Simulation summary

Within rev-vdW-DF2//r²SCAN+rVV10, the reaction O-H* + Mo(C6H6)2 → O-Mo(C6H6)(C6H6·H)* on methylated amorphous SiO2 with 2.8 Si-CH3/nm² and 1.4 OH/nm² (model of SiOCH) (1.45 nm² periodic slab model) (remark: not checked against measurements; a structure isn't fully relaxed; one patch of a glass that a learned potential made; the slab may have a lower form) is found to have an adsorbed-product state energy with respect to the isolated reactants of -0.39 eV.
The reaction triazole → C2H3N3* (with its ring open; triazole = 1,2,4-triazole) on bare Ru(0001) surface (1.01 nm² periodic slab model) was studied in RPBE//r²SCAN+rVV10 (remark: not checked against measurements), where its annealed-surface reaction energy, separated reactants to adsorbed products equals -1.58 eV.
Within rev-vdW-DF2//r²SCAN+rVV10, the reaction MoO2Cl2 → MoOCl2* + O* at a full inhibitor layer of 3-hexyne (bound by hexyne → C6H9* + H*; 2.6 per nm²) on bare C54-phase TiSi2(001) (1.57 nm² periodic slab model) (remark: not checked against measurements; the slab has a lower form) is found to have an adsorbed-product state energy with respect to the isolated reactants of -1.89 eV.
the step from cyclo[C(CH2CH3)(O)CHCHCHCH]* and O* (initial state) to cyclo[C(CH2CH3)(O)CHCCHCH]* and OH* (final state) on the Ir(211) facet was studied in RPBE//rev-vdW-DF2 (remark: not checked against measurements), where its reaction energy at infinite separation of the adsorbed species equals 0.77 eV.
The etch step *OH + *OH → *O + H2O(g) (H2O forming from OH and a neighbouring OH; once the site has reacted with 2 HBr) on pristine tetragonal SrTiO3(001) with SrO termination (in-plane supercell area: 1.21 nm2) was studied in HSE06-D3(BJ)//r²SCAN+rVV10 (remark: not checked against measurements; the initial surface may have a lower form), where its ΔE_rxn including desorption of the products equals 1.50 eV.
The reaction O-H* + HfCp2Cl2 → O-Hf(C5H5)Cl2* + CpH (HfCp2Cl2 = dichlorobis(cyclopentadienyl)hafnium) at a full inhibitor layer of butanethiol (bound by BuSH + OH* → C4H9S* + H2O; 3.3 per nm²), less one molecule per cell, on amorphous HfO2 with 6.7 OH per nm² (1.19 nm² cell) was studied in r²SCAN+rVV10 (remark: not checked against measurements; one patch of a glass that a learned potential made), where its adsorbed-product state energy with respect to the isolated reactants equals -0.99 eV and its ΔE_rxn (separated reactants → separated products) equals -0.66 eV.
The reaction triazole → C2H2N3* + H* (by C-H scission; triazole = 1,2,4-triazole) on bare Cu(111) surface (0.88 nm² periodic slab model) was studied in r²SCAN+rVV10 (remark: not checked against measurements), where its adsorbed-product state energy with respect to the isolated reactants equals -0.90 eV.
Within r²SCAN+rVV10, the reaction Mo(CO)6 → Mo(CO)5* + CO* at a full inhibitor layer of butylamine (bound by BuNH2 → C4H10N* + ½ H2; 6.1 per nm²), less one molecule per cell, on bare W(110) (1.48 nm² cell) (remark: not checked against measurements; the inhibitors move aside, over an unknown barrier) is found to have an adsorbed-product state energy with respect to the isolated reactants of -1.46 eV.
Within r²SCAN+rVV10//rev-vdW-DF2, the reaction MoBr2* + H* → MoBr* + HBr* on Mo/N-terminated β-Mo2N(001) (remark: this method puts whole depositions too far uphill) is found to have a reaction energy at infinite separation of the adsorbed species of 2.50 eV.
*BNB → *BN + *B over Mo(110) was studied in r²SCAN+rVV10//rev-vdW-DF2 (remark: not checked against measurements), where its reaction energy at infinite separation of the adsorbed species equals 0.04 eV.
the elementary step Si2Cl6_ad → 2 SiCl3_ad on Si-terminated CoSi2(111) was studied in RPBE//rev-vdW-DF2 (remark: not checked against measurements), where its reaction energy at infinite separation of the adsorbed species equals -0.98 eV.
Within optB88-vdW//rev-vdW-DF2, the elementary step AlHCl2* + * → AlHCl* + Cl* on Al3Ta(110) with Al termination (remark: this method puts whole depositions too far uphill) is found to have a reaction energy at infinite separation of the adsorbed species of 0.57 eV.
The etch step (*Si)2(*SiH)GeH + HCl(g) → (*Si)(*SiH)GeHCl + *SiH (HCl breaking the Ge-Si back bond; Ge in place of the reacting Si atom) on dimer-reconstructed Si(100)-(2×1) surface with each dimer atom capped by one H (in-plane supercell area: 1.18 nm2) was studied in r²SCAN+rVV10 (remark: not checked against measurements), where its energy of reaction, separated reactants to product equals 0.12 eV.
Within ωB97M-V//r²SCAN+rVV10, the reaction O-H* + InMe3 → O-InMe2* + CH4 (InMe3 = trimethylindium) on amorphous Al2O3 film surface with an areal OH density of 7.2/nm² (1.11 nm² periodic slab model) (remark: not checked against measurements; one patch of a glass that a learned potential made; the slab has a lower form) is found to have an adsorbed-product state energy with respect to the isolated reactants of -2.56 eV, a ΔE_rxn (separated reactants → separated products) of -2.31 eV and an energy of desorption of the volatile product of 0.25 eV.
Within rev-vdW-DF2, the reaction MoOCl* → MoO* + Cl* on Si-terminated tetragonal MoSi2(112) (remark: this method puts whole depositions too far uphill) is found to have a reaction energy at infinite separation of the adsorbed species of 0.13 eV.
Within RPBE//rev-vdW-DF2, Al(CH3)2(ads) → Al(CH3)(ads) + CH3(ads) on Rh(111) (remark: this method puts whole depositions too far uphill) is found to have a reaction energy at infinite separation of the adsorbed species of -0.08 eV.
Within rev-vdW-DF2, Pt(CH3)2* -> Pt(CH2)(CH3)* + H* on PtSi(011) with Si termination, in the b < a < c setting (remark: this method puts whole depositions too far uphill; a pose with a barely broken bond is lower) is found to have a reaction energy at infinite separation of the adsorbed species of 0.02 eV.
Within optB88-vdW//r²SCAN+rVV10, the reaction F* + HfCl4 → Cl* + HfFCl3 on amorphous Si3N4 with 4.3 × 10¹⁴ F/cm² and 4.3 × 10¹⁴ NH/cm² (1.16 nm² periodic slab model) (remark: not checked against measurements; its edge-sharing tetrahedra may be unusually reactive; one patch of a glass that a learned potential made; the slab has a lower form) is found to have an adsorbed-product state energy with respect to the isolated reactants of -0.64 eV, a ΔE_rxn (separated reactants → separated products) of 0.29 eV and an energy of desorption of the volatile product of 0.94 eV.
the reaction Al(Me-amd)(CH3)2* → Al(CH3)2* + Me-amd* on Ni(111) (Me-amd: N,N'-dimethylacetamidinate) was studied in r²SCAN+rVV10//rev-vdW-DF2 (remark: this method puts whole depositions too far uphill), where its reaction energy at infinite separation of the adsorbed species equals 0.16 eV.
Within RPBE//rev-vdW-DF2, the reaction Ru(acac)3* → Ru(CH3C(O)CC(CH3)O)(acac)2* + H* on Al-terminated RuAl(100) (acac: acetylacetonate) (remark: this method puts whole depositions too far uphill; close to its periodic image, so may depend on the cell's size) is found to have a reaction energy at infinite separation of the adsorbed species of -1.74 eV.